When an O atom (bonded to 4 Zn; 2.95 Å from the defect) at interstitial H (charge -1; as H on metal; nearest metals Zn at 1.7 Å, Zn at 1.8 Å, Zn at 1.9 Å, Zn at 2.6 Å and Zn at 3.3 Å) in amorphous oxide of Ga and Zn in the atomic ratio 1:2 is calculated with HSE06 on r²SCAN geometries (remark: such values missed their lab check; a learned potential made the glass; usually not the lowest form at this charge), the ¹⁷O quadrupole coupling C_Q (eQV_zz/h) is 2.10 MHz.

We ran LAK on r²SCAN geometries on an O atom (bonded to 2 In and 1 Ga; 3.26 Å from the defect) at an O vacancy holding one H (charge -1; as H on metal; the missing O was bonded to 1 In and 2 Ga; nearest metals In at 1.5 Å, Ga at 2.1 Å, Ga at 2.1 Å, In at 3.2 Å and Ga at 3.4 Å) in amorphous oxide of In and Ga in the atomic ratio 2:1 (remark: such values missed their lab check; a learned potential made the glass; the structure isn't a minimum in HSE06; it may ionize in a larger cell; metals trap two of the electrons, and in HSE06 such forms are almost never as stable as charge +1) and found that its ¹⁷O quadrupole coupling C_Q (eQV_zz/h) is 4.89 MHz.

We ran LAK on r²SCAN geometries on an O atom (bonded to 2 Ga and 1 Zn; 3.84 Å from the defect) at an O vacancy (charge +2; the missing O was bonded to 2 In, 1 Ga and 1 Zn; nearest metals Ga at 2.1 Å, In at 2.3 Å, Zn at 2.6 Å, In at 3.1 Å and Zn at 3.3 Å) in a-In–Ga–Zn–O with cation ratio In:Ga:Zn = 1:2:1 (remark: such values missed their lab check; a learned potential made the glass; the sign means little, as η is near 1) and found that its ¹⁷O quadrupole coupling C_Q (eQV_zz/h) is -4.51 MHz.

We ran HSE06 on r²SCAN geometries on an O atom (bonded to 1 In and 3 Zn; 3.65 Å from the defect) at two interstitial H from a split H2 (charge 0; as one H on metal and a hydroxyl; the metals nearest to either H are Zn at 1.8 Å, In at 2.0 Å, Zn at 2.5 Å, In at 2.6 Å and In at 2.6 Å) in amorphous oxide of In and Zn in the atomic ratio 2:1 (remark: such values missed their lab check; a learned potential made the glass) and found that its ¹⁷O quadrupole coupling C_Q (eQV_zz/h) is 2.16 MHz.

When an O atom (bonded to 1 Ga and 3 Zn; 2.90 Å from the defect) at an O vacancy holding one H (charge +1; as H on metal; the missing O was bonded to 1 Ga and 3 Zn; nearest metals Zn at 1.7 Å, Zn at 2.0 Å, Ga at 2.1 Å, Zn at 2.9 Å and Ga at 3.4 Å) in amorphous oxide of Ga and Zn in the atomic ratio 1:1 is calculated with HSE06 on r²SCAN geometries (remark: such values missed their lab check; a learned potential made the glass), the ¹⁷O quadrupole coupling C_Q (eQV_zz/h) is -3.28 MHz.

When an O atom (bonded to 4 Zn; 2.98 Å from the defect) at interstitial H (charge +1; as a hydroxyl; nearest metals Zn at 2.4 Å, Ga at 2.4 Å, Zn at 2.6 Å, In at 2.7 Å and Ga at 2.8 Å) in a-In–Ga–Zn–O with cation ratio In:Ga:Zn = 1:1:4 is calculated with r2SCAN meta-GGA (remark: such values missed their lab check; a learned potential made the glass; includes a lasting rearrangement of the glass), the ¹⁷O quadrupole coupling C_Q (eQV_zz/h) is 1.93 MHz and the ηQ is 0.59.

We ran LAK on r²SCAN geometries on an O atom (bonded to 1 In and 3 Zn; 3.07 Å from the defect) at an O vacancy holding one H (charge +1; as H on metal; the missing O was bonded to 1 In and 3 Zn; nearest metals Zn at 2.0 Å, Zn at 2.2 Å, In at 2.6 Å, Zn at 2.7 Å and Zn at 3.2 Å) in amorphous oxide of In and Zn in the atomic ratio 1:5 (remark: such values missed their lab check; a learned potential made the glass) and found that its ¹⁷O quadrupole coupling C_Q (eQV_zz/h) is 2.18 MHz.

We ran LAK on r²SCAN geometries on an O atom (bonded to 1 In, 1 Ga and 1 Zn; 3.44 Å from the defect) at an O vacancy (charge +2; the missing O was bonded to 1 In, 1 Ga and 2 Zn; nearest metals Zn at 1.5 Å, Ga at 2.3 Å, In at 2.4 Å, Ga at 3.2 Å and Zn at 3.3 Å) in a-InGaZnO₄ at a low density of 5.53 g/cm³ (remark: such values missed their lab check; a learned potential made the glass) and found that its ¹⁷O quadrupole coupling C_Q (eQV_zz/h) is 5.53 MHz.

We ran LAK on r²SCAN geometries on an O atom (bonded to 2 Ga and 1 Zn at 1.81 to 1.98 Å) in amorphous oxide of Ga and Zn in the atomic ratio 2:1 (pristine structure from quench run 7) (remark: such values missed their lab check; a learned potential made the glass) and found that its ¹⁷O quadrupole coupling C_Q (eQV_zz/h) is 5.05 MHz.

When an O atom (bonded to 2 In and 2 Zn; 2.65 Å from the defect) at an O vacancy holding two H (charge 0; as two H on metals; the missing O was bonded to 2 In, 1 Ga and 1 Zn; nearest metals Zn at 2.1 Å, Ga at 2.1 Å, In at 2.2 Å, In at 2.3 Å and In at 3.4 Å) in a-In–Ga–Zn–O with cation ratio In:Ga:Zn = 5:1:3 is calculated with LAK on r²SCAN geometries (remark: such values missed their lab check; a learned potential made the glass), the ¹⁷O quadrupole coupling C_Q (eQV_zz/h) is 2.13 MHz.

When an O atom (bonded to 3 Ga; 2.75 Å from the defect) at an O vacancy (charge +2; the missing O was bonded to 3 Ga; nearest metals Ga at 2.1 Å, Ga at 2.5 Å, Ga at 2.8 Å, Ga at 3.1 Å and Ga at 3.2 Å) in amorphous oxide of In and Ga in the atomic ratio 1:5 is calculated with r2SCAN meta-GGA (remark: such values missed their lab check; a learned potential made the glass), the ¹⁷O quadrupole coupling C_Q (eQV_zz/h) is 5.70 MHz and the ηQ is 0.49.

We ran LAK on r²SCAN geometries on an O atom (bonded to 3 Ga; 2.68 Å from the defect) at interstitial H (charge +1; as a hydroxyl; nearest metals Ga at 2.4 Å, Zn at 2.5 Å, Zn at 2.5 Å, Ga at 2.6 Å and Ga at 2.8 Å) in amorphous oxide of Ga and Zn in the atomic ratio 5:1 (remark: such values missed their lab check; a learned potential made the glass) and found that its ¹⁷O quadrupole coupling C_Q (eQV_zz/h) is 5.33 MHz.

We ran r2SCAN meta-GGA on an O atom (bonded to 2 Ga and 1 Zn; 2.84 Å from the defect) at an O vacancy holding two H (charge +2; as one H on metal and a hydroxyl; the missing O was bonded to 1 In and 2 Ga; nearest metals Ga at 1.9 Å, In at 2.1 Å, Ga at 2.5 Å, In at 3.1 Å and Ga at 3.5 Å) in a-In–Ga–Zn–O with cation ratio In:Ga:Zn = 2:3:1 (remark: such values missed their lab check; a learned potential made the glass) and found that its ¹⁷O quadrupole coupling C_Q (eQV_zz/h) is 5.58 MHz and its ηQ is 0.25.

We ran HSE06 on r²SCAN geometries on an O atom (bonded to 2 In, 1 Ga and 1 Zn; 3.73 Å from the defect) at an O vacancy holding two H (charge 0; as two H on metals; the missing O was bonded to 2 In and 2 Ga; nearest metals Ga at 1.6 Å, Ga at 1.9 Å, In at 2.9 Å, In at 3.4 Å and In at 3.5 Å) in amorphous In-Ga-Zn oxide (In:Ga:Zn = 3:2:1) (remark: such values missed their lab check; a learned potential made the glass; includes a lasting rearrangement of the glass) and found that its ¹⁷O quadrupole coupling C_Q (eQV_zz/h) is -1.89 MHz.

We ran LAK on r²SCAN geometries on an O atom (bonded to 3 Ga and 1 Zn at 1.84 to 2.19 Å) in a-In–Ga–Zn–O with cation ratio In:Ga:Zn = 1:4:1 (pristine structure from quench run 4) (remark: such values missed their lab check; a learned potential made the glass) and found that its ¹⁷O quadrupole coupling C_Q (eQV_zz/h) is 3.32 MHz.

When an O atom (bonded to 3 In and 1 Zn at 2.00 to 2.17 Å) in a-In–Ga–Zn–O with cation ratio In:Ga:Zn = 4:1:1 (pristine structure from quench run 6) is calculated with LAK on r²SCAN geometries (remark: such values missed their lab check; a learned potential made the glass), the ¹⁷O quadrupole coupling C_Q (eQV_zz/h) is 1.86 MHz.